First-principles data

Hf3Ge3N4O6 [Amm2] by GGA-PBE → effective mass of electrons 0.31 m₀
Sr2HfTiO6 [I4/m] by DFT-LDA (remark: doubtful) → effective mass of electrons 0.77 m₀
InAlO3 [R3c] by DFT-LDA → effective mass of electrons 0.29 m₀
ordered AlAs0.25P0.75 [Pm] by DFT-LDA (remark: doubtful) → effective mass of electrons 0.18 m₀
ordered InTe0.5Se0.5 [R3m], free-standing 2D crystal, 1-layer-thick film by PBE+D3(BJ) → effective mass of electrons 0.17 m₀
TiSiN2O [Cc] by DFT-LDA (remark: doubtful) → effective mass of electrons 3.65 m₀
ordered HfS0.5Se1.5 [Pm], free-standing 2D crystal, number of layers: 2 by DFT-LDA → effective mass of electrons 0.35 m₀
Mg2ZnSi3N6 [Cm] by rev-vdW-DF2 → effective mass of electrons 0.27 m₀
YScAl3N5 [Cm] by revTPSS → effective mass of electrons 0.41 m₀
beta-GaS [P63/mmc], sheet, 3 layers by vdW-DF2 → effective mass of electrons 0.18 m₀
In2GaAl2PAs4 [Cm] by PBEsol+D3(BJ) → effective mass of electrons 0.04 m₀
Bi2Sb2SeTe5 [Pm] by GLLB-SC → effective mass of electrons 0.12 m₀
Na8TiSn3O12 [C2] by GGA-PBEsol → effective mass of electrons 0.47 m₀
LiVF3 [R3c] by PBEsol+U → effective mass of electrons 0.60 m₀
HfZrSnGeO8 [Pmmm] by r2SCAN meta-GGA → effective mass of electrons 0.36 m₀
SbAsO4, free-standing 2D crystal by r2SCAN meta-GGA → effective mass of electrons 0.73 m₀